Calculated properties

Neutral antisite Te on the Sn sublattice (6-fold site) in SrSn2Te3 (#26) (calculated in a cell of 24 atoms) was studied in HSE06, where its calculated maximum gap around the Fermi energy equals 0.400 eV, its calculated energy gap between occupied and unoccupied states equals 0.400 eV, its total spin magnetic moment of the cell equals 2 μ_B and its maximum site-projected spin moment equals 0.634 μ_B.
Within HSE06, As on the Se site (site 2 of 3) in HgZn2Se3 (#9) (1 of 18 replaced) is found to have a calculated maximum gap around the Fermi energy of 1.218 eV and a calculated energy gap between occupied and unoccupied states of 0.000 eV.
F on the Cl site in NbCl2BrI (#71) (1 of 12 replaced) was studied in LDA, where its calculated maximum gap around the Fermi energy equals 0.967 eV and its calculated energy gap between occupied and unoccupied states equals 0.967 eV.
Within HSEsol, a neutral Cr vacancy (site 2 of 3) in pseudo-hollandite TlCr5S8 (calculated in a cell of 28 atoms) (remark: not the ground state; doubtful) is found to have a calculated maximum gap around the Fermi energy of 0.755 eV and a calculated energy gap between occupied and unoccupied states of 0.090 eV.
Within HSE06, Sn on the Bi site in CsLiTlBi (#160) (1 of 8 replaced) is found to have a calculated maximum gap around the Fermi energy of 0.512 eV and a calculated energy gap between occupied and unoccupied states of 0.000 eV.
Tl5F3Br2 (#12) was studied in r2SCAN, where its calculated maximum gap around the Fermi energy equals 2.565 eV and its calculated energy gap between occupied and unoccupied states equals 2.565 eV.
In experiments on undoped Cu2ZnGeS4 (orthorhombic, Pmn21), the band gap is 2.1 eV. Within HSE06, As on the S site (site 1 of 3) in wurtzite-stannite Cu2ZnGeS4 (1 of 16 replaced) is found to have a calculated maximum gap around the Fermi energy of 1.296 eV and a calculated energy gap between occupied and unoccupied states of 0.000 eV.
Within r2SCAN, a neutral Mn-on-Mg antisite in Mg3MnN3 (P3) (42-atom cell) is found to have a calculated maximum gap around the Fermi energy of 0.920 eV and a calculated energy gap between occupied and unoccupied states of 0.920 eV.